| compound | symmetry | system | functional | result | experiment |
|---|---|---|---|---|---|
| MoTiN₂ | No. 12 | +0.8% isotropic strain within the (100) plane | PBEsol | lattice constant a 9.754 Å; lattice constant b 5.703 Å; lattice constant c 5.581 Å; density 7.353 g/cm³; mean distance to the nearest neighbour 2.138 Å; shortest distance from N to its first shell of neighbours 2.123 Å | - |
| TaVO5 | Pmc21 | - | PBEsol | lattice constant a 3.626 Å; lattice constant b 6.975 Å; lattice constant c 6.517 Å; density 6.285 g/cm³; mean distance to the nearest neighbour 1.813 Å | - |
| B₄N₂AsP | No. 1 | - | PBEsol | lattice constant a 3.278 Å; lattice constant b 5.083 Å; lattice constant c 5.507 Å; density 3.632 g/cm³; mean distance to the nearest neighbour 1.620 Å; shortest distance from P to its first shell of neighbours 1.890 Å | - |
| 10H-ZnS | No. 186 | ε_[0001] = -2.4%, uniaxial | PBE | lattice constant a 3.871 Å; lattice constant c 30.69 Å; density 4.063 g/cm³; mean distance to the nearest neighbour 2.335 Å; shortest distance from Zn to its first shell of neighbours 2.333 Å; longest distance from Zn to its first shell of neighbours 2.354 Å | unstrained ZnS (phase not stated): density 4.08 g/cm³; unstrained ZnS (wurtzite 10H, P63mc): a = 3.824, c = 31.2 Å |
| Ti3WIrCu5 | Amm2 | at 4 GPa | r²SCAN | lattice constant a 4.364 Å; lattice constant b 4.348 Å; lattice constant c 14.17 Å; density 10.35 g/cm³; mean distance to the nearest neighbour 2.558 Å; shortest distance from Cu to its first shell of neighbours 2.485 Å | - |
| W₅VCs₂O₁₈ | No. 65 | - | PBE+U | lattice constant a 7.514 Å; lattice constant b 12.97 Å; lattice constant c 7.749 Å | - |
| PbSi2C3 | Imm2 | +0.8% uniaxial strain along [010] | PBE | lattice constant a 3.278 Å; lattice constant b 9.992 Å; lattice constant c 4.692 Å; density 6.469 g/cm³; mean distance to the nearest neighbour 1.956 Å; shortest distance from C to its first shell of neighbours 1.890 Å | - |
| Ga₃SbAs₂ | No. 156 | - | PBE | lattice constant a 4.188 Å; lattice constant c 10.26 Å; density 5.123 g/cm³; mean distance to the nearest neighbour 2.525 Å | - |
| Ga₃VNd | No. 194 | - | PBE | lattice constant a 6.326 Å; lattice constant c 5.629 Å | - |
| epsilon-Ti₂N | No. 136 | - | PBE | lattice constant a 4.955 Å; lattice constant c 3.035 Å; density 4.892 g/cm³; mean distance to the nearest neighbour 2.080 Å; shortest distance from Ti to its first shell of neighbours 2.080 Å; longest distance from Ti to its first shell of neighbours 2.080 Å | a = 4.94, c = 3.03 Å (ε, tetragonal), density 4.91 g/cm³ (X-ray density) |
| Ta₂TiPbSe₈ | No. 8 | +1.6% isotropic strain within the (001) plane | PBEsol | lattice constant a 18.92 Å; lattice constant b 5.072 Å; lattice constant c 6.812 Å; density 6.393 g/cm³; mean distance to the nearest neighbour 2.470 Å; shortest distance from Se to its first shell of neighbours 2.364 Å | - |
| Bi₃Ba | No. 221 | - | PBEsol | lattice constant a 5.058 Å; density 9.807 g/cm³; mean distance to the nearest neighbour 3.577 Å | - |